With r²SCAN, we obtain for an O atom (bonded to 1 In and 3 Zn; 2.53 Å from the defect) at an O vacancy holding one H (charge -1; as H on metal; the missing O was bonded to 2 In, 1 Ga and 1 Zn; nearest metals In at 2.1 Å, Ga at 2.1 Å, Zn at 2.2 Å, In at 2.3 Å and Zn at 3.3 Å) in InGaZnO4 in the amorphous phase (remark: such values missed their lab check; a learned potential made the glass; it may ionize in a larger cell; metals trap two of the electrons, and in HSE06 such forms are almost never as stable as charge +1) a ¹⁷O C_Q of -1.93 MHz and an electric field gradient asymmetry parameter of 0.76.
Calculations on an O-vacancy defect near the Hf0.5Zr0.5O2(100) (orthorhombic)/SiO2 (amorphous) interface (1.8 Å into the amorphous SiO2 from interface 1, total charge 0, reaction: Si-Si + a free H atom → Si• + H-Si, or a bridge of H) with r²SCAN (remark: one path at one site in one model; an end point may not be fully relaxed; may include a change elsewhere in the stack; more than one step, with one saddle converged; not checked against measurements) yield a forward barrier height of 0.04 eV.
With rev-vdW-DF2, we obtain for CH3CH2CHC(ads) → CH3CHCHC(ads) + H(ads) on the Ru(10-11) surface a length of the breaking C-H bond in the transition state of 1.46 angstrom, a ν_imag of the transition state (magnitude, slab frozen) of 783 cm^-1, a q_Bader(ads) at the TS of -0.56 e and a ZPE correction to the forward barrier of -0.13 eV.
Calculations on the reaction [C2H3O2]* + AlMe3 → Me* + [C2H3O2]AlMe2 (AlMe3 = trimethylaluminium) at a full inhibitor layer of acetic acid (bound by AcOH + OH* → C2H3O2* + H2O; 3.4 per nm²) on amorphous SiO2 with 4.1×10¹⁴ OH/cm² (cell footprint 1.45 nm²) with ωB97M-V//r2SCAN+rVV10 (remark: not checked against measurements; one patch of a glass that a learned potential made; the slab has a lower form) yield a ΔE, separated reactants → adsorbed products of -1.94 eV and a reaction energy from the separated reactants to the separated products of -1.15 eV.